DFT results

Crystal; Space group; System; Method; Remark; Result
ScS(100)/PaAs(100) interface; -; -; r²SCAN+rVV10; -; "separation work 0.970 J/m^2; closest atomic contact across the interface 2.77 angstrom; contact potential difference Φ(ScS) − Φ(PaAs) -0.593 eV"
Li2SrHfO4; I-42m; (101) surface; r²SCAN; -; surface energy σ 0.95 J/m^2
Fm-3m Rh(111) on Pm-3m TaIr3(111); -; -; r²SCAN+rVV10; -; "separation work 5.70 J/m^2; closest atomic contact across the interface 2.68 angstrom; contact potential difference Φ(Rh) − Φ(TaIr3) -0.275 eV"
η-Mn3N2; -; partner: GaN(10-10); r²SCAN+rVV10; -; "r2SCAN+rVV10 work of adhesion to GaN(10−10) 1.76 J/m^2; excess energy per unit area of the interface with GaN(10−10) (r²SCAN with rVV10 nonlocal correlation) 1.82 J/m^2"
PtGe/Si(110); -; -; r²SCAN with HSE06 band edges; -; "Φ_Bn 0.719 eV; Φ_Bp 0.400 eV"
MnAs(10-10)/CaS(100) interface; -; -; r²SCAN+rVV10; -; "closest atomic contact across the interface 2.95 angstrom; interface dipole barrier 0.853 eV"
RuSi(110)/GaAs(110) interface; -; -; r²SCAN+rVV10; -; "separation work 1.85 J/m^2; closest atomic contact across the interface 2.34 angstrom; interface dipole barrier 0.661 eV"
tetragonal GeO2(100)/BaZnO2(10-10) interface, lattice match 2; -; -; r²SCAN+rVV10; -; "separation work 0.920 J/m^2; closest atomic contact across the interface 1.80 angstrom; interface dipole barrier 0.921 eV"
B3 V1 W1; Cmcm; partner: Cu(001); r²SCAN+rVV10; -; adhesion energy per unit area on Cu(001) calculated with r2SCAN+rVV10 4.19 J/m^2
AlN(11-20) on a Nb2O5(100) substrate; -; -; r²SCAN+rVV10 with HSE06 band edges; -; "valence band lineup (AlN measured from Nb2O5) 0.665 eV; conduction band lineup (AlN measured from Nb2O5) 2.20 eV"
CoSi2/BeTe(001); -; -; r²SCAN with HSE06 band edges; "this method failed a lab check: a barrier's change between two contacts on one III–V crystal; this method failed a lab check: a barrier's change between two nitrides or other such compounds on Si or Ge"; "Φ_Bn 2.16 eV; Φ_Bp 0.245 eV"
ZnO(11-20)/K3P(10-10) interface; -; -; r²SCAN+rVV10; -; "separation work 0.894 J/m^2; closest atomic contact across the interface 2.24 angstrom; interface dipole barrier 2.35 eV"